Relaxed structures from a DFT study of randomly placed Zr atoms on Al sites in RuAl (Pm-3m); 2.8 per 100 lattice sites, or 6% of the Al sites

They can include metastable forms, forms that only their symmetry keeps from distorting, and reference structures, such as a clean host or a free molecule. Many lattices were held, and may come from another functional. Learned potentials proposed many of the starting structures, and made any amorphous part.

A periodic cell (100 Al, 106 Ru and 6 Zr atoms), relaxed in PBEsol with the lattice free:
212
Lattice="-0.0023 -11.982 5.9912 2.9934 -5.9918 -11.9852 14.9666 2.9981 2.995" pbc="T T T"
Al 4.479 -7.488 -10.509
Ru 2.935 -9.037 -9.047
Ru 6.02 -9.048 -9.037
Ru 8.941 -6.03 -9.04
Ru 12.04 -6.031 -9.044
Ru 2.933 -5.946 -9.045
Ru 6.023 -5.946 -9.043
Al 4.454 -13.506 -7.521
Al 4.445 -10.514 -7.524
Al 7.5 -10.521 -7.512
Zr 4.477 -7.495 -7.53
Al 7.479 -7.495 -7.509
Al 10.515 -7.482 -7.532
Al 13.489 -7.512 -7.497
Al 4.47 -4.467 -7.532
Al 7.495 -4.458 -7.514
Zr 10.503 -4.477 -7.512
Al 13.493 -4.494 -7.495
Al 16.44 -4.49 -7.512
Ru 9.036 -12.039 -6.053
Ru 9.054 -8.989 -6.059
Ru 2.981 -14.976 -6.003
Ru 5.972 -14.974 -6.01
Ru 2.98 -11.99 -5.993
Ru 5.92 -12.035 -6.049
Ru 11.986 -11.978 -6.004
Ru 2.94 -9.034 -5.954
Ru 5.961 -9.047 -6.016
Ru 11.98 -8.991 -5.998
Ru 14.968 -8.998 -5.998
Ru 2.98 -5.987 -5.994
Ru 8.992 -5.981 -6
Ru 12.027 -6.04 -5.958
Ru 14.967 -6.005 -6.003
Ru 5.977 -5.886 -6.001
Ru 3.013 -2.956 -6.033
Ru 5.981 -2.996 -5.991
Ru 12.04 -2.957 -5.953
Ru 14.967 -2.99 -5.996
Ru 8.946 -2.949 -5.948
Al 4.478 -16.455 -4.515
Al 7.472 -16.449 -4.521
Al 4.461 -13.495 -4.499
Al 7.437 -13.475 -4.502
Al 10.506 -13.465 -4.498
Al 13.51 -13.432 -4.501
Zr 7.502 -10.56 -4.481
Al 4.46 -10.51 -4.479
Al 10.506 -10.499 -4.493
Al 13.474 -10.482 -4.498
Al 16.462 -10.482 -4.502
Al 4.473 -7.493 -4.487
Al 10.502 -7.494 -4.48
Al 13.494 -7.513 -4.476
Al 16.445 -7.507 -4.498
Zr 7.479 -7.439 -4.463
Zr 1.471 -4.48 -4.472
Al 4.474 -4.46 -4.472
Al 7.49 -4.452 -4.453
Al 10.499 -4.476 -4.488
Al 13.475 -4.52 -4.501
Al 16.443 -4.508 -4.512
Al 10.509 -1.502 -4.499
Al 13.484 -1.474 -4.486
Al 16.437 -1.478 -4.503
Ru 2.975 -14.972 -3.005
Ru 5.974 -14.97 -3.002
Ru 14.962 -14.963 -2.998
Ru 17.948 -14.966 -2.997
Ru 8.943 -14.921 -3.043
Ru 12.037 -14.928 -3.042
Ru 2.979 -11.986 -2.992
Ru 11.986 -11.978 -2.993
Ru 14.971 -11.963 -3.003
Ru 2.983 -8.99 -2.988
Ru 11.981 -8.988 -2.991
Ru 14.968 -8.995 -2.992
Ru 11.98 -5.989 -2.993
Ru 14.967 -5.998 -2.992
Ru 5.98 -2.982 -2.98
Ru 8.992 -2.983 -2.986
Ru 11.988 -2.995 -2.997
Ru 14.921 -3.033 -3.035
Ru 5.926 -12.027 -2.947
Ru 9.036 -12.038 -2.94
Ru 5.916 -8.992 -2.92
Ru 9.056 -8.987 -2.916
Ru 3.024 -6.028 -2.944
Ru 5.934 -5.935 -2.932
Ru 9.041 -5.934 -2.937
Ru 3.02 -2.942 -2.944
Al 4.474 -13.48 -1.493
Al 7.465 -13.478 -1.479
Al 10.512 -13.486 -1.473
Al 13.492 -13.456 -1.501
Al 16.434 -13.45 -1.524
Al 1.484 -10.487 -1.495
Al 4.45 -10.498 -1.462
Al 7.486 -10.497 -1.473
Al 10.511 -10.5 -1.466
Al 13.471 -10.483 -1.499
Al 16.457 -10.481 -1.497
Al 1.487 -7.507 -1.481
Al 7.487 -7.477 -1.468
Al 10.514 -7.468 -1.466
Al 13.472 -7.489 -1.498
Al 16.439 -7.511 -1.475
Al 1.481 -4.49 -1.483
Al 4.475 -4.469 -1.459
Al 7.49 -4.475 -1.479
Al 10.509 -4.466 -1.471
Al 13.463 -4.507 -1.499
Al 16.441 -4.498 -1.479
Al 1.485 -1.477 -1.48
Al 4.487 -1.487 -1.472
Al 7.49 -1.501 -1.49
Al 10.501 -1.51 -1.495
Al 13.456 -1.493 -1.497
Al 4.47 -7.495 -1.44
Ru 2.972 -11.985 0.005
Ru 5.977 -11.974 0.006
Ru 8.984 -11.985 0.005
Ru 11.991 -11.982 0.005
Ru 14.962 -11.968 -0.003
Ru 2.975 -8.991 0.009
Ru 5.988 -8.99 0.008
Ru 8.987 -8.985 0.001
Ru 11.98 -8.978 -0.004
Ru 14.955 -8.986 0.002
Ru 2.973 -5.986 0.001
Ru 5.992 -5.988 0.001
Ru 8.991 -5.98 0.001
Ru 11.988 -5.982 0.005
Ru 14.959 -5.995 0.006
Ru 2.976 -3 0.002
Ru 5.991 -2.996 0.001
Ru 8.99 -2.994 0.002
Ru 11.992 -3 0.005
Ru 2.988 0.007 -0.002
Ru 5.951 -0.038 0.042
Ru 9.035 -0.043 0.04
Ru 11.982 0.002 -0.002
Ru 14.909 0.054 0.05
Ru 14.912 -3.037 0.053
Al 1.484 -13.465 1.502
Al 4.474 -13.486 1.477
Al 7.461 -13.468 1.504
Al 1.484 -10.486 1.497
Al 4.465 -10.485 1.486
Al 7.488 -10.484 1.489
Al 10.496 -10.484 1.478
Al 13.45 -10.457 1.479
Al 16.451 -10.466 1.482
Al 1.483 -7.489 1.494
Al 4.465 -7.47 1.476
Al 7.493 -7.476 1.477
Al 10.503 -7.469 1.47
Al 13.47 -7.487 1.5
Al 1.48 -4.513 1.482
Al 4.506 -4.518 1.477
Al 7.489 -4.495 1.495
Al 10.484 -4.494 1.495
Al 13.457 -4.518 1.523
Al 4.466 -1.538 1.481
Al 7.492 -1.526 1.498
Al 10.523 -1.537 1.494
Al 13.455 -1.496 1.518
Al 10.516 1.505 1.491
Al 13.446 1.525 1.521
Ru 5.942 -8.942 2.941
Ru 9.037 -8.943 2.944
Ru 2.983 -11.98 2.995
Ru 5.933 -12.019 2.957
Ru 9.032 -12.023 2.955
Ru 11.977 -11.972 2.998
Ru 14.915 -11.922 2.959
Ru 2.98 -8.99 2.986
Ru 11.971 -8.978 2.991
Ru 14.958 -8.985 2.994
Ru 2.979 -5.994 2.985
Ru 5.994 -6.003 2.984
Ru 8.998 -5.997 2.98
Ru 11.974 -5.993 2.996
Ru 14.96 -5.998 3.002
Ru 5.988 -3.005 2.993
Ru 8.994 -3.003 2.988
Ru 11.975 -3.015 2.994
Ru 14.956 -3.002 2.991
Ru 11.972 -0.003 2.996
Ru 14.956 0.004 2.995
Al 1.484 -10.488 4.49
Al 4.478 -10.477 4.489
Zr 7.486 -10.483 4.486
Al 10.49 -10.481 4.493
Al 13.451 -10.458 4.495
Al 4.466 -7.488 4.466
Al 7.518 -7.5 4.461
Al 10.499 -7.472 4.49
Al 13.467 -7.491 4.489
Al 7.52 -4.513 4.455
Al 10.48 -4.497 4.49
Al 13.467 -4.498 4.487
Al 13.447 -1.522 4.467
Ru 11.974 -8.974 5.988
Ru 14.959 -8.982 5.99
Ru 5.95 -8.931 6.016
Ru 9.038 -8.938 6.024
Ru 11.983 -5.981 5.983
Ru 14.956 -5.997 5.98
Ru 14.948 -3.004 5.977
Al 7.493 -10.475 7.481
Al 13.466 -7.484 7.485

A periodic cell (100 Al, 106 Ru and 6 Zr atoms), relaxed in PBEsol with the lattice free:
212
Lattice="-2.9971 5.9936 -11.971 2.9942 -11.987 -5.9848 -14.976 -2.9967 -0.0024" pbc="T T T"
Al -13.468 -7.493 -16.463
Al -10.507 -7.494 -16.481
Al -7.494 -7.494 -16.479
Al -4.493 -7.511 -16.481
Al -7.497 -4.475 -16.477
Al -4.488 -4.471 -16.483
Zr -1.495 -4.493 -16.462
Ru -11.979 -8.993 -14.976
Ru -9.044 -9.031 -15.022
Ru -11.978 -5.979 -14.975
Ru -5.956 -5.95 -15.015
Ru -9.044 -5.944 -15.021
Ru -14.974 -2.992 -14.966
Ru -11.987 -2.984 -14.967
Ru -8.996 -2.984 -14.973
Ru -6.001 -2.979 -14.975
Ru -3.039 -6.034 -14.927
Ru 0.048 -6.033 -14.926
Ru -14.926 -5.938 -14.931
Ru -3.035 -2.937 -14.929
Al -13.454 -10.492 -13.467
Al -10.504 -10.494 -13.471
Al -13.443 -7.468 -13.484
Al -10.503 -7.488 -13.476
Zr -7.513 -7.489 -13.487
Al -4.512 -7.515 -13.475
Al -1.479 -7.513 -13.479
Al -13.461 -4.469 -13.456
Al -10.502 -4.473 -13.474
Al -7.514 -4.461 -13.496
Al -1.478 -4.459 -13.487
Al -4.513 -4.446 -13.491
Al -16.477 -1.504 -13.474
Al -13.483 -1.502 -13.471
Al -10.487 -1.498 -13.47
Al -7.494 -1.495 -13.473
Al -4.51 -1.479 -13.454
Al -1.495 -1.478 -13.459
Al -7.49 1.495 -13.471
Al -4.489 1.495 -13.471
Ru -6.007 -9.095 -11.975
Ru -2.993 -9.067 -12.029
Ru -11.977 -8.987 -11.966
Ru 0.065 -9.044 -12.015
Ru -14.968 -5.986 -11.981
Ru -11.983 -5.99 -11.979
Ru -6.006 -5.892 -11.981
Ru -2.993 -5.925 -12.043
Ru 0.055 -5.936 -12.022
Ru -14.978 -2.994 -11.975
Ru -11.987 -2.988 -11.977
Ru -8.994 -2.991 -11.979
Ru -6.001 -2.985 -11.972
Ru -2.995 -2.991 -11.984
Ru -14.979 -0.01 -11.987
Ru -11.989 -0.003 -11.989
Ru -8.985 -0.001 -11.987
Ru -5.99 0.002 -11.977
Ru -2.995 0.003 -11.977
Ru -14.981 2.995 -11.987
Ru -11.991 3.003 -11.987
Ru -8.986 2.998 -11.988
Ru -5.986 2.996 -11.99
Ru -2.99 2.999 -11.988
Ru -9.041 -9.031 -11.929
Ru -9.035 -5.951 -11.942
Al -13.463 -7.47 -10.476
Al -10.504 -7.485 -10.462
Al -7.52 -7.487 -10.461
Zr -4.551 -7.493 -10.459
Zr -1.429 -7.489 -10.476
Al -13.478 -4.506 -10.493
Al -10.508 -4.508 -10.494
Al -7.513 -4.478 -10.475
Al -4.469 -4.47 -10.481
Al -1.482 -4.468 -10.474
Al -13.482 -1.5 -10.493
Al -10.489 -1.497 -10.511
Al -7.496 -1.498 -10.488
Al -4.479 -1.5 -10.494
Al -1.512 -1.518 -10.5
Al -16.474 1.499 -10.504
Al -13.503 1.491 -10.521
Al -10.491 1.516 -10.538
Al -7.473 1.495 -10.516
Al -4.47 1.516 -10.502
Al -1.509 1.496 -10.498
Al -4.487 4.481 -10.482
Al -13.465 -10.465 -10.449
Al -10.502 -10.494 -10.435
Al -7.512 -10.481 -10.415
Al -4.49 -10.517 -10.432
Ru -11.983 -11.993 -8.969
Ru -8.994 -11.992 -8.965
Ru -5.998 -11.996 -8.962
Ru -11.982 -8.975 -8.969
Ru -8.994 -8.978 -8.963
Ru -14.972 -5.987 -8.977
Ru -11.986 -5.991 -8.975
Ru -8.994 -5.993 -8.973
Ru -15.016 -3.048 -9.031
Ru -11.947 -3.04 -9.024
Ru -9.038 -3.036 -9.019
Ru -5.953 -3.037 -9.018
Ru -2.991 -2.994 -8.973
Ru -15.017 0.035 -9.034
Ru -11.954 0.039 -9.041
Ru -9.034 0.038 -9.039
Ru -5.943 0.036 -9.034
Ru -2.989 -0.012 -8.996
Ru -8.956 2.952 -9.035
Ru -5.985 2.991 -8.99
Ru -2.982 2.997 -8.988
Ru -2.995 -9.052 -8.9
Ru -6.039 -9.035 -8.908
Ru 0.058 -9.035 -8.913
Ru -6.043 -5.937 -8.924
Ru -2.992 -5.92 -8.909
Ru 0.051 -5.928 -8.921
Al -10.472 -13.491 -7.493
Al -13.457 -10.467 -7.475
Al -10.472 -10.467 -7.494
Al -7.515 -10.509 -7.454
Al -1.493 -10.521 -7.463
Al 1.525 -10.516 -7.472
Al -13.457 -7.467 -7.453
Al -10.49 -7.481 -7.473
Al -7.508 -7.486 -7.459
Al -4.508 -7.484 -7.451
Al -1.503 -7.463 -7.472
Al -13.477 -4.507 -7.48
Al -10.489 -4.523 -7.476
Al -7.517 -4.487 -7.453
Zr -13.483 -1.505 -7.482
Al -10.489 -1.5 -7.483
Zr -7.484 -1.5 -7.479
Al -4.479 -1.501 -7.479
Al -1.507 -1.516 -7.479
Al -10.514 1.49 -7.509
Al -7.49 1.469 -7.52
Al -4.459 1.479 -7.515
Al -1.489 1.467 -7.508
Al -4.509 -10.52 -7.445
Al -4.498 -4.477 -7.446
Al -1.481 -4.461 -7.445
Ru -8.999 -11.988 -5.984
Ru -6.002 -11.995 -5.977
Ru -2.997 -11.994 -5.982
Ru -0.032 -12.042 -6.029
Ru -11.928 -11.943 -6.026
Ru -11.976 -8.982 -5.98
Ru -8.994 -8.979 -5.985
Ru -6.001 -8.986 -5.982
Ru -2.996 -8.983 -5.988
Ru -0.032 -8.942 -6.03
Ru -11.978 -5.992 -5.971
Ru -8.991 -5.999 -5.972
Ru -5.998 -5.99 -5.974
Ru -2.995 -5.989 -5.977
Ru 0.007 -5.987 -5.977
Ru -2.995 -2.997 -5.972
Ru 0.006 -2.99 -5.969
Ru -2.988 -0.009 -5.982
Ru -15.016 -3.052 -5.944
Ru -11.939 -3.049 -5.935
Ru -9.036 -3.042 -5.93
Ru -5.954 -3.039 -5.923
Ru -15.017 0.031 -5.939
Ru -11.947 0.04 -5.936
Ru -9.035 0.037 -5.936
Ru -5.944 0.038 -5.94
Al -10.469 -10.466 -4.491
Al -7.515 -10.462 -4.511
Al -13.477 -7.492 -4.486
Al -10.485 -7.492 -4.486
Al -7.493 -7.488 -4.487
Al -4.497 -7.487 -4.49
Al -1.508 -7.473 -4.489
Al 1.505 -7.475 -4.488
Al -13.474 -4.512 -4.469
Al -7.495 -4.515 -4.469
Al -4.475 -4.518 -4.466
Al -1.495 -4.498 -4.485
Al -13.478 -1.507 -4.477
Al -10.49 -1.501 -4.453
Al -7.493 -1.5 -4.474
Al -4.476 -1.504 -4.469
Al -1.513 -1.522 -4.464
Al -4.454 1.489 -4.462
Al -1.491 1.474 -4.47
Al -10.483 -4.534 -4.444
Ru -11.98 -6.011 -2.99
Ru -8.984 -6.004 -2.983
Ru -5.992 -5.999 -2.989
Ru -2.995 -5.996 -2.987
Ru 0 -5.992 -2.992
Ru -14.967 -3.01 -2.994
Ru -11.983 -3.003 -2.988
Ru -8.983 -3.003 -2.986
Ru -5.998 -3.008 -2.997
Ru -2.994 -3.011 -2.988
Ru 0.002 -3.01 -2.994
Ru -5.986 -0.011 -2.986
Ru -2.988 -0.012 -2.983
Al -13.457 -4.521 -1.522
Al -10.486 -4.5 -1.502
Al -7.49 -4.5 -1.499
Al -10.491 -1.5 -1.496
Al -7.49 -1.5 -1.498
Al -4.508 -1.522 -1.516
Al -1.49 -1.519 -1.514
Ru -14.927 -3.045 -0.051

A periodic cell (100 Al, 106 Ru and 6 Zr atoms), relaxed in PBEsol with the lattice free:
212
Lattice="-0.0009 -5.9878 11.9662 -8.9845 8.9882 5.9871 -11.9855 -8.9927 -2.996" pbc="T T T"
Al -13.485 -7.498 -1.49
Al -10.519 -7.517 -1.476
Ru -11.996 -8.998 0.001
Ru -14.99 -5.995 0
Ru -11.996 -6.003 0.01
Ru -9.021 -6.04 0.046
Ru -9.026 -2.954 0.057
Ru -5.94 -2.951 0.052
Al -13.493 -7.482 1.476
Al -10.491 -7.497 1.49
Al -16.486 -4.495 1.491
Al -13.492 -4.495 1.494
Al -10.5 -4.495 1.51
Al -7.484 -4.491 1.509
Al -4.472 -4.495 1.508
Al -13.473 -1.514 1.498
Al -10.504 -1.476 1.516
Al -7.485 -1.479 1.517
Al -4.467 -1.478 1.519
Al -1.494 -1.499 1.5
Al -4.492 1.5 1.505
Ru -11.961 -8.955 2.934
Ru -8.99 -8.993 2.975
Ru -14.997 -5.995 2.976
Ru -11.995 -5.994 2.977
Ru -8.982 -5.992 2.977
Ru -5.988 -5.997 2.977
Ru -17.987 -2.999 2.985
Ru -14.99 -2.996 2.986
Ru -11.992 -2.99 2.985
Ru -8.983 -2.983 2.981
Ru -5.984 -2.988 2.979
Ru -2.987 -2.992 2.985
Ru -18.021 -0.059 3.039
Ru -14.937 -0.051 3.031
Ru -11.985 0.005 2.999
Ru -8.985 0.009 2.997
Ru -5.988 0.008 2.99
Ru -2.994 0.005 2.996
Ru -8.983 3.003 2.991
Ru -5.998 3.004 2.992
Al -10.498 -10.508 4.42
Al -10.477 -7.473 4.445
Al -13.506 -4.497 4.446
Al -10.486 -4.469 4.427
Al -7.469 -4.493 4.443
Al -4.492 -4.492 4.438
Zr -13.497 -10.503 4.47
Al -13.493 -7.48 4.467
Al -7.49 -7.492 4.467
Al -16.503 -4.477 4.461
Al -19.497 -1.526 4.508
Al -16.479 -1.52 4.502
Al -13.478 -1.519 4.494
Al -10.483 -1.495 4.476
Al -7.473 -1.494 4.468
Al -4.507 -1.496 4.469
Al -1.503 -1.5 4.472
Al -16.472 1.478 4.502
Al -13.469 1.502 4.488
Al -10.48 1.513 4.478
Al -7.473 1.521 4.469
Al -4.517 1.52 4.467
Al -13.429 4.495 4.529
Al -10.477 4.492 4.494
Al -7.494 4.498 4.488
Ru -9.033 -9.028 5.927
Ru -15.036 -5.949 5.933
Ru -11.952 -5.94 5.927
Ru -9.02 -5.936 5.927
Ru -5.948 -5.941 5.933
Ru -12.023 -3.041 5.94
Ru -8.937 -3.034 5.934
Ru -3.04 -3.042 5.927
Ru -12.016 0.04 5.945
Ru -8.938 0.049 5.935
Ru -3.047 0.043 5.933
Ru -11.952 -12.04 6.009
Ru -15.088 -8.99 5.977
Ru -11.9 -8.987 5.966
Ru -17.979 -3.003 5.977
Ru -14.984 -3.002 5.976
Ru -5.993 -2.997 5.971
Ru -17.976 -0.01 5.981
Ru -14.974 -0.007 5.985
Ru -5.996 0.005 5.976
Ru -14.931 2.954 6.034
Ru -11.966 2.993 5.993
Ru -8.981 3 5.983
Ru -5.998 3.009 5.975
Ru -11.964 5.996 5.999
Ru -8.988 5.986 5.988
Ru -8.991 8.975 5.996
Al -13.486 -10.503 7.486
Al -10.506 -10.508 7.475
Al -16.512 -7.476 7.496
Zr -13.496 -7.482 7.482
Zr -7.48 -7.473 7.465
Al -4.46 -7.468 7.457
Al -10.487 -7.447 7.473
Al -16.493 -4.484 7.473
Al -13.501 -4.495 7.476
Al -10.481 -4.479 7.478
Al -7.47 -4.488 7.48
Al -4.492 -4.49 7.476
Al -1.5 -4.509 7.474
Al -19.465 -1.506 7.458
Al -16.478 -1.505 7.475
Al -13.488 -1.501 7.478
Zr -10.473 -1.494 7.479
Al -7.477 -1.493 7.477
Al -4.524 -1.516 7.458
Al -16.472 1.476 7.492
Al -13.468 1.488 7.498
Al -10.473 1.509 7.479
Al -7.473 1.515 7.476
Al -4.526 1.514 7.459
Al -10.477 4.493 7.485
Al -7.492 4.495 7.482
Ru -11.994 -11.997 8.98
Ru -9.082 -11.999 8.986
Ru -15.028 -9.038 9.018
Ru -11.948 -9.035 9.016
Ru -9.083 -8.982 8.984
Ru -5.886 -8.978 8.98
Ru -17.979 -5.993 8.98
Ru -15.029 -5.952 9.02
Ru -2.992 -5.988 8.978
Ru -11.945 -5.941 9.021
Ru -9.018 -5.939 9.026
Ru -5.942 -5.948 9.02
Ru -17.979 -3.007 8.957
Ru -14.979 -3.001 8.972
Ru -12.016 -3.04 9.011
Ru -8.934 -3.035 9.024
Ru -5.992 -2.996 8.984
Ru -3.043 -3.041 9.021
Ru -14.972 -0.003 8.97
Ru -12.007 0.045 9.015
Ru -8.935 0.049 9.022
Ru -5.997 0.004 8.976
Ru -11.972 2.994 8.972
Ru -8.98 2.993 8.972
Ru -5.988 2.999 8.969
Ru -8.99 5.983 8.978
Al -16.475 -1.501 10.435
Al -13.453 -1.498 10.448
Al -13.488 -10.5 10.491
Al -10.513 -10.507 10.528
Zr -7.485 -10.48 10.49
Al -16.498 -7.51 10.471
Al -13.466 -7.513 10.467
Al -10.498 -7.471 10.507
Al -7.485 -7.471 10.488
Al -4.459 -7.472 10.493
Al -19.48 -4.515 10.45
Al -16.501 -4.476 10.474
Al -13.485 -4.499 10.492
Al -10.48 -4.469 10.526
Al -7.466 -4.493 10.515
Al -4.492 -4.492 10.518
Al -1.501 -4.51 10.488
Al -10.478 -1.498 10.484
Al -7.474 -1.495 10.492
Al -4.524 -1.511 10.491
Al -13.476 1.519 10.472
Al -10.479 1.516 10.482
Al -7.472 1.52 10.492
Al -10.483 4.476 10.451
Al -7.472 4.472 10.45
Ru -18.025 -6.048 11.922
Ru -14.947 -6.045 11.924
Ru -18.027 -2.966 11.922
Ru -14.936 -2.955 11.925
Ru -14.928 -0.033 11.919
Ru -8.953 5.941 11.909
Ru -14.988 -8.992 11.966
Ru -11.99 -8.987 11.979
Ru -11.986 -5.993 11.974
Ru -8.982 -5.986 11.985
Ru -5.98 -5.992 11.985
Ru -2.988 -5.987 11.979
Ru -11.973 -2.988 11.973
Ru -8.978 -2.986 11.984
Ru -5.994 -2.991 11.987
Ru -2.996 -2.994 11.98
Ru -11.967 0.007 11.962
Ru -8.988 0.002 11.965
Ru -5.997 -0.001 11.975
Ru -11.977 3.008 11.962
Ru -8.987 2.996 11.964
Al -13.455 -4.507 13.446
Al -16.478 -1.496 13.449
Al -13.436 -1.492 13.446
Al -7.512 1.48 13.447
Al -16.485 -7.51 13.46
Al -19.49 -4.542 13.466
Zr -16.479 -4.515 13.455
Al -10.481 -4.488 13.468
Al -7.488 -4.487 13.47
Al -10.481 -1.492 13.465
Al -7.491 -1.489 13.466
Al -4.514 -1.509 13.486
Al -10.481 1.499 13.459
Ru -14.882 -2.991 14.96
Ru -11.97 -2.99 14.96
Ru -11.967 0.007 14.963
Ru -8.99 -0.001 14.96
Ru -6.002 0 14.965
Ru -8.994 2.986 14.956
Al -10.482 1.501 16.46
Al -7.509 1.484 16.457
